Relaxed structures from a DFT study of Be on Si's site at the C core of the basal 30° Shockley partial in SiC (P63mc)

They can include metastable forms and reference structures, such as a clean host or a free molecule. Learned potentials proposed many of the starting structures, and made any amorphous part.

The defect in the dipole's cell (BeC448Si447, charge -1, net moment 1 μB), relaxed in r2SCAN:
896
Lattice="19.1785 -20.1684 -0.681 18.2296 20.1684 0.7312 0 0 12.3107" pbc="T T T"
Si 20.816 -2.199 0.13
C 15.395 -0.328 0.078
C 17.27 -17.957 0.194
Si 20.842 -17.335 0.201
C 20.896 -5.353 0.24
Si 19.104 -4.729 0.225
C 19.051 -2.834 0.153
C 24.432 -2.8 0.184
Si 15.487 -2.217 0.183
Si 26.208 -2.137 0.196
C 15.553 -15.435 0.286
C 20.888 -15.443 0.253
Si 19.116 -14.81 0.262
C 19.141 -12.914 0.291
C 24.501 -12.926 0.318
Si 15.585 -12.288 0.324
Si 20.927 -12.291 0.293
C 15.592 -10.404 0.323
C 20.932 -10.398 0.303
Si 17.369 -9.772 0.301
Si 22.715 -9.764 0.325
C 17.361 -7.879 0.282
C 22.706 -7.861 0.318
Si 15.581 -7.259 0.294
Si 20.918 -7.245 0.283
C 15.561 -5.375 0.265
Si 13.778 -4.752 0.302
Si 24.473 -4.697 0.278
C 13.738 -2.859 0.262
Si 10.212 -2.311 0.305
C 13.806 -12.904 0.363
C 10.257 -10.392 0.425
C 26.288 -10.403 0.387
Si 12.036 -9.774 0.373
C 12.032 -7.893 0.351
Si 10.251 -7.284 0.412
Si 26.285 -7.212 0.393
C 10.247 -5.415 0.413
C 26.28 -5.299 0.359
Si 28.071 -9.769 0.453
C 28.066 -7.855 0.479
Si 8.474 -4.779 0.496
Si 29.895 -4.699 0.544
C 8.473 -2.911 0.543
C 31.673 -5.35 0.598
C 29.94 -2.801 0.604
C 3.22 -2.845 0.67
Si 5.004 -2.218 0.657
Si 31.754 -2.192 0.691
Be 8.422 0.351 0.748
C 5.078 -0.328 0.762
C 31.88 -0.297 0.838
Si 3.337 0.31 0.784
Si 35.423 0.32 0.841
Si 30.143 0.344 0.911
C 3.428 2.202 0.882
C 8.854 2.124 1.04
C 30.202 2.242 1.026
Si 7.083 2.772 0.964
Si 33.741 2.845 0.963
C 7.088 4.688 1.008
Si 5.309 5.334 0.972
Si 7.112 7.858 1.045
Si 28.481 2.971 1.142
Si 10.69 5.292 1.129
Si 32.018 5.374 1.069
C 10.69 7.213 1.128
C 28.491 4.827 1.162
Si 26.71 5.42 1.24
C 26.708 7.297 1.231
Si 12.47 7.851 1.208
Si 28.488 7.905 1.171
C 12.465 9.754 1.218
Si 24.926 10.4 1.226
C 24.928 12.278 1.221
Si 12.472 12.922 1.249
C 24.998 2.252 1.315
C 12.495 4.685 1.261
C 23.182 4.752 1.321
Si 16.075 5.349 1.327
Si 21.404 5.372 1.342
C 16.052 7.246 1.284
C 21.384 7.264 1.309
Si 17.827 7.876 1.304
Si 23.153 7.897 1.284
C 17.818 9.765 1.293
C 23.149 9.775 1.265
Si 14.248 10.389 1.263
Si 19.596 10.399 1.292
C 14.253 12.291 1.283
C 19.603 12.292 1.3
Si 17.828 12.915 1.309
Si 23.159 12.911 1.269
C 17.853 14.805 1.341
C 23.174 14.79 1.302
Si 16.082 15.438 1.341
Si 21.413 15.433 1.339
Si 25.073 0.352 1.436
C 14.338 2.191 1.419
C 19.706 2.216 1.426
Si 12.515 2.786 1.357
Si 17.916 2.837 1.424
Si 23.223 2.865 1.371
C 17.865 4.726 1.357
C 16.132 17.334 1.402
Si 17.925 17.964 1.42
C 23.343 -0.297 1.525
Si 19.805 0.32 1.531
C 18.003 19.859 1.5
C 18.059 -0.322 1.569
Si 14.439 0.3 1.586
C 19.931 -17.959 1.725
Si 18.169 -17.329 1.742
C 16.392 -2.845 1.723
C 21.73 -2.823 1.692
Si 18.147 -2.21 1.68
Si 23.5 -2.182 1.687
C 12.641 -0.347 1.671
C 18.216 -15.439 1.795
Si 16.448 -14.806 1.824
Si 21.795 -14.816 1.802
C 21.818 -12.915 1.831
Si 18.253 -12.29 1.835
C 18.26 -10.402 1.839
Si 20.039 -9.768 1.838
C 14.693 -7.88 1.843
C 20.03 -7.872 1.824
Si 18.247 -7.252 1.814
C 18.224 -5.364 1.776
C 23.581 -5.334 1.819
Si 16.439 -4.738 1.786
Si 21.781 -4.718 1.773
C 27.207 -2.721 1.816
Si 12.814 -2.228 1.788
C 16.471 -12.913 1.854
Si 12.924 -12.275 1.912
Si 23.607 -12.295 1.854
C 12.927 -10.398 1.904
C 23.61 -10.396 1.871
Si 14.702 -9.77 1.864
Si 25.394 -9.761 1.916
C 25.387 -7.847 1.921
Si 12.91 -7.262 1.877
Si 23.597 -7.231 1.861
C 12.89 -5.376 1.858
Si 11.106 -4.747 1.93
Si 27.191 -4.655 1.904
C 11.054 -2.817 1.925
Si 9.364 -9.773 1.972
C 9.361 -7.9 1.957
Si 7.588 -7.274 2.02
Si 28.965 -7.225 2.035
C 7.595 -5.403 2.044
C 28.975 -5.317 2.052
Si 5.838 -4.743 2.106
Si 7.656 -2.209 2.121
Si 29.052 -2.16 2.144
Si 32.582 -4.722 2.161
C 5.872 -2.859 2.17
C 32.632 -2.825 2.229
Si 2.351 -2.207 2.22
Si 34.433 -2.201 2.269
C 7.765 -0.357 2.256
C 2.419 -0.313 2.3
Si 0.671 0.318 2.321
Si 6.027 0.281 2.308
Si 27.635 0.549 2.347
C 34.521 -0.306 2.368
Si 32.764 0.329 2.404
Si 4.35 2.819 2.44
C 29.274 -0.293 2.455
C 6.118 2.179 2.463
C 32.845 2.219 2.497
C 4.392 4.716 2.495
Si 9.755 2.725 2.613
Si 31.093 2.861 2.566
C 9.793 4.657 2.642
C 31.125 4.75 2.614
Si 8.002 5.308 2.567
C 8.007 7.225 2.591
C 27.62 2.368 2.705
Si 29.371 5.418 2.693
C 29.377 7.295 2.702
Si 9.792 7.848 2.657
C 9.787 9.757 2.682
Si 11.569 10.392 2.747
Si 25.852 2.918 2.824
C 25.827 4.79 2.797
Si 13.391 5.328 2.801
Si 24.054 5.397 2.844
C 13.375 7.232 2.762
C 18.721 7.255 2.85
C 24.043 7.281 2.82
Si 15.152 7.865 2.811
Si 20.493 7.885 2.846
Si 25.817 7.904 2.776
C 15.144 9.759 2.808
C 20.486 9.77 2.83
C 25.815 9.776 2.757
Si 16.925 10.394 2.83
Si 22.262 10.403 2.809
C 11.569 12.301 2.774
C 16.932 12.291 2.843
C 22.267 12.29 2.811
Si 15.153 12.915 2.832
Si 20.496 12.916 2.84
C 11.603 2.142 2.897
C 22.357 2.23 2.929
Si 15.236 2.823 2.947
C 15.19 4.714 2.867
C 20.527 4.736 2.892
Si 18.744 5.361 2.889
C 15.178 14.808 2.864
C 20.516 14.801 2.872
Si 18.751 15.437 2.89
C 18.795 17.33 2.949
C 26.054 -0.247 2.99
Si 22.445 0.335 3.044
C 17.037 2.206 2.972
Si 20.576 2.847 2.95
C 15.397 -0.334 3.118
C 20.7 -0.312 3.089
Si 17.144 0.31 3.081
C 19.05 -2.834 3.233
Si 15.485 -2.221 3.246
Si 20.813 -2.199 3.209
C 17.27 -17.957 3.272
Si 20.838 -17.333 3.277
C 20.887 -15.441 3.331
Si 19.115 -14.81 3.339
C 15.561 -5.375 3.339
C 20.895 -5.354 3.319
Si 19.103 -4.729 3.304
C 13.736 -2.864 3.315
C 24.448 -2.787 3.26
Si 26.236 -2.118 3.28
Si 11.77 0.262 3.282
C 15.553 -15.434 3.363
C 13.807 -12.904 3.44
C 19.141 -12.913 3.369
C 24.499 -12.922 3.396
Si 15.586 -12.288 3.4
Si 20.926 -12.291 3.371
C 15.592 -10.404 3.397
C 20.932 -10.398 3.381
Si 12.036 -9.773 3.448
Si 17.369 -9.772 3.378
Si 22.714 -9.764 3.403
C 12.032 -7.892 3.428
C 17.361 -7.879 3.358
C 22.705 -7.862 3.396
Si 15.581 -7.26 3.371
Si 20.918 -7.245 3.361
C 26.282 -5.299 3.435
Si 13.778 -4.754 3.373
Si 24.479 -4.69 3.355
C 10.256 -10.39 3.502
C 26.288 -10.402 3.465
Si 28.071 -9.769 3.531
Si 10.251 -7.282 3.478
Si 26.285 -7.212 3.47
C 10.245 -5.413 3.481
C 28.067 -7.854 3.556
Si 8.472 -4.781 3.579
Si 29.894 -4.7 3.627
C 8.468 -2.913 3.643
Si 10.216 -2.304 3.583
C 31.672 -5.35 3.676
C 3.217 -2.845 3.744
C 29.936 -2.803 3.694
Si 4.998 -2.215 3.724
Si 31.749 -2.187 3.776
C 5.06 -0.324 3.818
Si 3.323 0.313 3.849
Si 8.563 0.259 3.834
C 31.861 -0.293 3.934
Si 35.425 0.321 3.919
Si 30.103 0.352 4.006
C 3.423 2.205 3.958
Si 7.035 2.8 4.033
Si 33.741 2.846 4.04
Si 5.301 5.342 4.048
C 8.809 2.142 4.103
C 30.205 2.24 4.11
C 7.081 4.698 4.085
Si 32.019 5.374 4.146
Si 7.112 7.859 4.123
C 10.203 -0.499 4.158
Si 28.475 2.927 4.229
C 28.486 4.802 4.244
Si 10.696 5.298 4.202
C 10.691 7.216 4.207
Si 28.487 7.907 4.249
C 12.503 4.691 4.332
Si 26.712 5.415 4.318
C 26.709 7.294 4.308
Si 12.472 7.852 4.286
C 12.465 9.755 4.296
C 23.149 9.775 4.342
Si 14.248 10.39 4.34
Si 24.926 10.401 4.303
C 24.928 12.28 4.298
Si 12.472 12.923 4.327
Si 23.158 12.911 4.345
C 24.998 2.261 4.389
Si 12.531 2.796 4.421
Si 23.224 2.866 4.445
C 17.864 4.725 4.435
C 23.182 4.753 4.398
Si 16.074 5.347 4.405
Si 21.404 5.373 4.419
C 16.052 7.245 4.362
C 21.384 7.264 4.386
Si 17.827 7.876 4.382
Si 23.153 7.897 4.361
C 17.818 9.765 4.371
Si 19.596 10.399 4.37
C 14.253 12.291 4.361
C 19.603 12.292 4.378
Si 17.828 12.915 4.387
C 17.853 14.804 4.42
C 23.173 14.791 4.375
Si 16.082 15.438 4.418
Si 21.411 15.433 4.415
Si 25.113 0.369 4.497
C 14.357 2.192 4.491
C 19.704 2.215 4.504
Si 17.914 2.835 4.502
C 16.133 17.333 4.48
Si 17.924 17.964 4.499
C 18.041 -0.32 4.647
C 23.363 -0.289 4.585
Si 19.795 0.32 4.61
C 18.003 19.859 4.579
C 12.842 -0.366 4.731
Si 14.53 0.298 4.65
C 19.932 -17.959 4.804
Si 18.169 -17.33 4.82
Si 21.784 -4.717 4.849
C 16.382 -2.843 4.799
C 21.734 -2.82 4.766
Si 18.141 -2.209 4.757
Si 23.505 -2.174 4.76
C 18.215 -15.439 4.873
Si 16.447 -14.806 4.903
Si 21.791 -14.812 4.88
C 16.47 -12.912 4.932
C 21.817 -12.913 4.909
Si 18.252 -12.29 4.913
Si 23.607 -12.295 4.933
C 18.259 -10.402 4.917
C 23.61 -10.396 4.949
Si 14.707 -9.777 4.942
Si 20.039 -9.769 4.916
C 14.705 -7.894 4.92
C 20.029 -7.872 4.901
Si 18.245 -7.253 4.892
Si 23.598 -7.231 4.937
C 12.926 -5.419 4.935
C 18.221 -5.364 4.854
C 23.582 -5.335 4.893
Si 16.434 -4.737 4.863
C 27.198 -2.731 4.897
Si 12.867 -2.258 4.865
Si 12.924 -12.274 4.989
C 12.928 -10.397 4.981
Si 9.365 -9.77 5.049
Si 25.394 -9.761 4.994
C 9.364 -7.892 5.034
C 25.388 -7.847 4.999
Si 12.928 -7.285 4.955
Si 11.15 -4.834 5.005
Si 27.189 -4.658 4.982
C 11.165 -3.007 5
Si 7.587 -7.275 5.098
Si 28.965 -7.226 5.113
C 7.589 -5.405 5.122
C 28.973 -5.321 5.131
Si 5.829 -4.752 5.184
Si 32.584 -4.724 5.238
C 5.842 -2.869 5.247
Si 7.602 -2.243 5.2
Si 29.023 -2.148 5.223
C 32.637 -2.828 5.305
Si 2.355 -2.207 5.299
Si 34.435 -2.201 5.346
C 7.613 -0.354 5.323
C 2.43 -0.312 5.383
C 34.528 -0.306 5.444
Si 0.674 0.318 5.402
Si 5.927 0.301 5.384
C 29.162 -0.263 5.516
Si 32.776 0.33 5.473
C 6.099 2.19 5.539
Si 4.335 2.83 5.518
C 32.849 2.221 5.574
Si 31.098 2.863 5.641
C 4.388 4.722 5.572
Si 8.003 5.308 5.643
Si 9.791 2.736 5.689
C 9.797 4.654 5.71
C 31.127 4.751 5.691
C 8.008 7.223 5.668
Si 9.793 7.848 5.735
C 27.591 2.372 5.778
Si 29.372 5.421 5.763
C 13.374 7.23 5.841
C 29.378 7.296 5.776
C 9.787 9.757 5.76
C 25.816 9.778 5.834
Si 11.569 10.392 5.825
C 10.243 -0.516 5.897
Si 25.837 2.928 5.899
C 15.19 4.713 5.947
C 25.822 4.797 5.877
Si 13.391 5.325 5.881
Si 24.051 5.401 5.921
C 18.721 7.255 5.927
C 24.042 7.284 5.898
Si 15.152 7.865 5.889
Si 20.493 7.885 5.923
Si 25.818 7.905 5.853
C 15.144 9.759 5.885
C 20.486 9.77 5.907
Si 16.925 10.394 5.907
Si 22.262 10.404 5.887
C 11.569 12.301 5.851
C 16.932 12.291 5.921
C 22.268 12.291 5.889
Si 15.153 12.915 5.91
Si 20.496 12.916 5.918
C 15.179 14.807 5.942
C 25.948 -0.285 6.046
C 11.638 2.154 5.953
C 22.36 2.229 6.006
Si 15.234 2.822 6.026
Si 20.578 2.847 6.027
C 20.528 4.735 5.969
Si 18.745 5.36 5.966
C 20.518 14.802 5.95
Si 18.751 15.437 5.968
C 18.797 17.331 6.028
Si 22.457 0.335 6.111
Si 27.59 0.553 6.141
C 17.037 2.206 6.054
C 15.398 -0.33 6.228
C 20.707 -0.311 6.161
Si 11.867 0.264 6.186
Si 17.145 0.311 6.178
C 19.051 -2.834 6.307
C 24.432 -2.8 6.339
Si 15.49 -2.219 6.337
Si 20.816 -2.2 6.284
C 17.27 -17.957 6.351
Si 20.838 -17.334 6.357
C 15.552 -15.435 6.442
C 20.888 -15.442 6.409
Si 19.115 -14.81 6.418
C 19.141 -12.914 6.447
Si 20.927 -12.291 6.449
C 17.362 -7.88 6.437
Si 15.582 -7.261 6.45
Si 20.918 -7.245 6.438
C 15.562 -5.376 6.42
C 20.896 -5.353 6.395
Si 19.104 -4.729 6.38
Si 24.473 -4.697 6.433
C 13.744 -2.865 6.414
Si 26.208 -2.137 6.352
C 13.806 -12.904 6.518
C 24.502 -12.927 6.473
Si 15.585 -12.289 6.479
C 15.593 -10.404 6.478
C 20.932 -10.398 6.459
C 26.288 -10.403 6.543
Si 12.036 -9.774 6.528
Si 17.369 -9.772 6.456
Si 22.715 -9.764 6.481
C 12.033 -7.894 6.506
C 22.706 -7.861 6.473
Si 26.285 -7.212 6.549
C 26.28 -5.299 6.514
Si 13.781 -4.756 6.456
Si 10.248 -2.32 6.477
C 10.257 -10.392 6.579
Si 28.071 -9.769 6.609
C 28.066 -7.855 6.634
Si 10.252 -7.286 6.566
C 10.249 -5.418 6.566
Si 8.478 -4.782 6.647
Si 29.895 -4.699 6.7
C 8.486 -2.908 6.69
C 31.673 -5.35 6.753
C 3.22 -2.845 6.826
C 29.94 -2.801 6.76
Si 5.001 -2.219 6.812
Si 31.754 -2.192 6.847
Si 8.664 0.245 6.763
C 5.073 -0.327 6.922
Si 3.328 0.311 6.944
C 31.88 -0.297 6.994
Si 35.423 0.321 6.998
C 3.425 2.203 7.038
Si 30.143 0.344 7.066
Si 7.053 2.783 7.105
Si 33.741 2.845 7.118
Si 5.306 5.335 7.126
C 8.851 2.115 7.156
C 30.202 2.242 7.181
C 7.091 4.685 7.16
Si 32.018 5.374 7.225
Si 7.113 7.858 7.201
Si 28.48 2.971 7.297
C 28.491 4.827 7.318
Si 10.695 5.293 7.283
C 10.69 7.212 7.284
Si 28.488 7.905 7.326
C 12.498 4.685 7.414
Si 26.71 5.42 7.395
C 16.053 7.246 7.439
C 26.708 7.296 7.386
Si 12.471 7.851 7.364
Si 23.153 7.897 7.439
C 12.464 9.754 7.373
C 17.818 9.765 7.448
C 23.149 9.775 7.42
Si 14.248 10.389 7.418
Si 19.596 10.399 7.448
Si 24.926 10.4 7.381
C 14.253 12.291 7.439
C 24.928 12.279 7.376
Si 12.472 12.922 7.405
Si 23.159 12.911 7.424
C 24.998 2.252 7.47
Si 12.523 2.785 7.504
Si 23.223 2.865 7.526
C 17.866 4.726 7.512
C 23.182 4.752 7.476
Si 16.076 5.349 7.482
Si 21.403 5.372 7.497
C 21.384 7.264 7.464
Si 17.827 7.876 7.46
C 19.603 12.292 7.456
Si 17.828 12.915 7.465
C 17.853 14.805 7.497
C 23.174 14.791 7.457
Si 16.082 15.438 7.496
Si 21.412 15.433 7.495
Si 25.073 0.352 7.591
C 14.344 2.19 7.573
C 19.707 2.216 7.581
Si 17.917 2.837 7.579
C 16.132 17.334 7.558
Si 17.924 17.964 7.577
C 18.061 -0.322 7.723
C 23.342 -0.297 7.68
Si 14.458 0.297 7.741
Si 19.807 0.32 7.686
C 18.001 19.859 7.659
C 21.729 -2.823 7.847
Si 18.149 -2.21 7.834
Si 23.5 -2.182 7.843
C 12.679 -0.355 7.822
C 19.933 -17.96 7.882
Si 18.17 -17.33 7.898
C 18.225 -5.365 7.931
Si 16.44 -4.739 7.941
Si 21.781 -4.718 7.928
C 16.394 -2.846 7.877
Si 12.831 -2.238 7.945
C 18.216 -15.44 7.951
Si 16.448 -14.806 7.98
Si 21.797 -14.818 7.957
C 16.471 -12.913 8.009
C 21.82 -12.917 7.986
Si 18.253 -12.291 7.99
Si 23.609 -12.297 8.01
C 18.26 -10.402 7.994
C 23.61 -10.397 8.026
Si 14.703 -9.772 8.02
Si 20.039 -9.769 7.994
C 14.696 -7.883 7.998
C 20.03 -7.872 7.979
Si 12.914 -7.268 8.033
Si 18.247 -7.253 7.969
Si 23.597 -7.231 8.017
C 12.897 -5.384 8.013
C 23.581 -5.334 7.974
C 27.207 -2.721 7.971
Si 12.924 -12.275 8.068
C 12.928 -10.399 8.059
Si 9.364 -9.775 8.127
Si 25.394 -9.762 8.072
C 9.362 -7.902 8.111
C 25.387 -7.848 8.077
Si 11.115 -4.766 8.085
Si 27.191 -4.655 8.059
C 11.076 -2.85 8.078
Si 7.589 -7.275 8.174
Si 28.965 -7.225 8.191
C 7.598 -5.404 8.197
C 28.975 -5.318 8.207
Si 5.84 -4.748 8.262
Si 32.582 -4.723 8.317
C 5.877 -2.858 8.323
Si 7.668 -2.254 8.277
Si 29.052 -2.16 8.3
C 32.632 -2.825 8.385
Si 2.353 -2.207 8.378
Si 34.433 -2.201 8.424
C 7.835 -0.367 8.369
C 2.424 -0.314 8.462
C 34.52 -0.306 8.525
Si 0.673 0.318 8.48
Si 6.038 0.283 8.451
Si 27.635 0.549 8.503
C 29.274 -0.293 8.611
Si 32.763 0.329 8.559
C 6.13 2.173 8.613
Si 4.351 2.815 8.595
C 4.397 4.712 8.649
C 32.845 2.219 8.653
Si 31.093 2.861 8.722
Si 8.002 5.303 8.724
C 8.008 7.22 8.745
Si 9.78 2.719 8.788
C 9.793 4.643 8.788
C 31.125 4.75 8.77
Si 29.371 5.418 8.849
Si 9.793 7.846 8.813
C 9.787 9.755 8.838
C 27.62 2.368 8.86
C 13.375 7.231 8.918
C 29.377 7.295 8.857
Si 25.817 7.903 8.931
C 25.815 9.776 8.912
Si 11.569 10.391 8.903
C 11.569 12.3 8.929
C 11.615 2.135 9.043
Si 25.852 2.918 8.979
C 15.191 4.714 9.022
C 20.527 4.736 9.048
C 25.827 4.79 8.952
Si 13.392 5.327 8.956
Si 18.744 5.36 9.044
Si 24.054 5.397 8.999
C 18.721 7.255 9.005
C 24.043 7.281 8.975
Si 15.153 7.865 8.967
Si 20.493 7.884 9.001
C 15.144 9.759 8.963
C 20.486 9.77 8.985
Si 16.925 10.394 8.985
Si 22.262 10.403 8.964
C 16.932 12.291 8.999
C 22.268 12.29 8.966
Si 15.153 12.915 8.987
Si 20.496 12.916 8.995
C 15.178 14.808 9.019
C 20.517 14.801 9.028
Si 18.751 15.437 9.046
C 26.054 -0.247 9.145
C 17.04 2.206 9.127
C 22.357 2.229 9.084
Si 15.238 2.824 9.102
Si 20.576 2.847 9.106
C 18.796 17.33 9.105
C 20.7 -0.311 9.245
Si 17.152 0.311 9.237
Si 22.445 0.335 9.2
C 15.411 -0.334 9.274
C 17.27 -17.957 9.427
Si 20.844 -17.336 9.433
C 19.05 -2.834 9.389
C 24.448 -2.787 9.415
Si 15.491 -2.221 9.403
Si 20.813 -2.199 9.365
Si 26.236 -2.118 9.435
Si 11.812 0.252 9.408
C 15.553 -15.435 9.519
C 20.89 -15.444 9.486
Si 19.117 -14.811 9.495
C 19.142 -12.915 9.525
Si 20.928 -12.292 9.526
C 20.932 -10.399 9.536
Si 17.37 -9.773 9.533
C 17.362 -7.88 9.513
Si 15.583 -7.261 9.527
Si 20.918 -7.245 9.517
C 15.564 -5.377 9.495
C 20.895 -5.354 9.474
Si 13.782 -4.758 9.53
Si 19.103 -4.729 9.459
Si 24.479 -4.69 9.51
C 13.745 -2.868 9.474
C 13.807 -12.904 9.596
C 24.501 -12.926 9.551
Si 15.586 -12.289 9.556
C 15.593 -10.405 9.553
C 26.288 -10.404 9.62
Si 12.037 -9.775 9.604
Si 22.715 -9.765 9.558
C 12.034 -7.895 9.584
C 22.705 -7.863 9.551
Si 10.252 -7.289 9.635
Si 26.285 -7.212 9.625
C 10.248 -5.422 9.637
C 26.282 -5.299 9.59
C 10.256 -10.391 9.658
Si 28.071 -9.77 9.686
C 28.067 -7.855 9.711
Si 8.475 -4.79 9.738
Si 10.233 -2.34 9.709
C 31.672 -5.351 9.832
Si 29.894 -4.7 9.782
C 8.477 -2.925 9.8
C 29.936 -2.803 9.85
C 3.223 -2.844 9.898
Si 5.009 -2.218 9.885
Si 31.749 -2.187 9.931
C 5.1 -0.328 9.97
Si 8.607 0.245 10.044
Si 3.346 0.31 10.005
C 31.86 -0.293 10.09
Si 35.425 0.321 10.074
C 3.434 2.2 10.114
C 10.262 -0.536 10.239
Si 30.103 0.352 10.161
Si 7.049 2.789 10.197
Si 33.742 2.845 10.195
C 7.087 4.689 10.24
Si 5.306 5.336 10.206
C 8.825 2.127 10.256
C 30.205 2.24 10.265
Si 32.019 5.374 10.302
Si 7.113 7.856 10.279
Si 28.475 2.927 10.384
C 28.486 4.802 10.399
Si 10.694 5.289 10.363
C 10.691 7.211 10.36
Si 12.471 7.85 10.441
Si 28.487 7.906 10.404
C 24.998 2.261 10.544
C 12.503 4.688 10.486
Si 26.712 5.415 10.473
C 16.051 7.245 10.518
C 21.384 7.264 10.542
C 26.709 7.294 10.463
Si 17.826 7.875 10.538
Si 23.153 7.897 10.516
C 12.465 9.753 10.451
C 17.818 9.765 10.526
C 23.149 9.775 10.498
Si 14.248 10.389 10.496
Si 19.596 10.399 10.526
Si 24.926 10.401 10.458
C 14.253 12.291 10.516
C 19.603 12.292 10.534
C 24.929 12.28 10.453
Si 12.472 12.922 10.483
Si 17.828 12.915 10.543
Si 23.159 12.911 10.5
C 23.175 14.791 10.53
C 14.36 2.195 10.646
Si 12.531 2.795 10.578
Si 23.224 2.866 10.601
C 17.864 4.725 10.591
C 23.182 4.753 10.554
Si 16.074 5.347 10.561
Si 21.404 5.373 10.574
C 17.853 14.804 10.575
Si 16.083 15.438 10.574
Si 21.413 15.434 10.57
C 16.133 17.333 10.635
C 23.363 -0.289 10.74
Si 25.112 0.369 10.652
C 19.704 2.215 10.66
Si 17.914 2.835 10.658
Si 17.925 17.964 10.654
C 18.003 19.859 10.736
C 18.042 -0.32 10.806
Si 14.545 0.302 10.805
Si 19.796 0.32 10.766
C 21.734 -2.82 10.922
Si 18.141 -2.209 10.914
Si 23.505 -2.174 10.915
C 12.862 -0.36 10.877
C 19.936 -17.961 10.958
Si 18.171 -17.331 10.975
C 18.217 -15.44 11.029
Si 21.796 -14.816 11.036
Si 18.245 -7.253 11.047
C 18.222 -5.364 11.01
C 23.582 -5.335 11.048
Si 16.435 -4.737 11.02
Si 21.784 -4.717 11.005
C 16.383 -2.842 10.958
Si 12.868 -2.257 11.02
Si 16.448 -14.806 11.058
C 16.471 -12.913 11.087
C 21.818 -12.915 11.064
Si 12.925 -12.275 11.145
Si 18.253 -12.291 11.068
Si 23.608 -12.297 11.088
C 12.929 -10.398 11.137
C 18.259 -10.402 11.072
C 23.61 -10.397 11.104
Si 14.707 -9.777 11.097
Si 20.039 -9.769 11.072
Si 25.394 -9.761 11.149
C 14.706 -7.895 11.076
C 20.029 -7.872 11.057
Si 12.93 -7.287 11.111
Si 23.598 -7.231 11.093
C 12.929 -5.422 11.091
Si 27.189 -4.658 11.138
C 11.168 -3.019 11.15
C 27.198 -2.731 11.052
Si 9.365 -9.771 11.206
C 9.365 -7.893 11.191
C 25.388 -7.847 11.154
Si 11.153 -4.843 11.163
Si 7.588 -7.276 11.254
Si 28.965 -7.226 11.269
C 7.59 -5.409 11.279
C 28.973 -5.321 11.286
Si 5.831 -4.751 11.341
Si 32.584 -4.724 11.393
C 5.848 -2.873 11.404
Si 7.611 -2.228 11.365
Si 29.023 -2.148 11.379
C 32.637 -2.828 11.46
Si 2.359 -2.208 11.454
Si 34.435 -2.201 11.501
C 7.678 -0.377 11.492
C 2.44 -0.314 11.533
C 34.527 -0.306 11.599
Si 0.68 0.316 11.554
Si 5.992 0.288 11.556
Si 32.775 0.33 11.628
C 29.162 -0.263 11.671
C 6.117 2.183 11.699
C 32.849 2.22 11.73
Si 4.351 2.821 11.678
C 4.392 4.717 11.728
C 10.35 -0.598 11.824
Si 31.097 2.863 11.796
C 31.127 4.751 11.846
Si 8.007 5.302 11.804
C 8.008 7.221 11.823
C 27.591 2.372 11.933
Si 9.77 2.703 11.886
C 9.798 4.646 11.866
Si 29.372 5.421 11.918
C 29.378 7.296 11.931
Si 9.792 7.845 11.89
C 9.787 9.755 11.915
C 25.822 4.797 12.032
Si 13.389 5.323 12.038
C 13.373 7.229 11.996
Si 15.151 7.864 12.045
Si 25.817 7.904 12.008
C 15.143 9.758 12.041
C 25.816 9.778 11.989
Si 11.569 10.391 11.98
Si 22.262 10.404 12.042
C 11.569 12.3 12.007
C 22.268 12.291 12.044
C 11.635 2.161 12.11
Si 25.837 2.928 12.054
C 15.189 4.714 12.103
C 20.528 4.735 12.125
Si 18.745 5.36 12.122
Si 24.051 5.4 12.077
C 18.721 7.255 12.083
C 24.042 7.283 12.053
Si 20.493 7.885 12.079
C 20.486 9.77 12.063
Si 16.925 10.394 12.063
C 16.932 12.29 12.076
Si 15.153 12.914 12.065
Si 20.497 12.917 12.073
C 15.179 14.807 12.097
C 20.519 14.802 12.105
Si 18.752 15.437 12.123
C 25.948 -0.285 12.201
C 17.035 2.207 12.21
C 22.36 2.229 12.161
Si 15.232 2.824 12.184
Si 20.578 2.847 12.183
C 18.799 17.331 12.182
C 20.708 -0.311 12.318
Si 11.866 0.288 12.326
Si 17.144 0.312 12.337
Si 22.457 0.335 12.267
Si 27.59 0.553 12.297
